Computed values

tetragonal MgNi2Al (space group P4/mmm), (110) face, 6.1 Å film | HSE06 | WF: 4.3 eV
Ca3ZnN (space group Pm-3m) | r²SCAN | DOS near EF (about ±0.4 eV): 0.572 states/eV per atom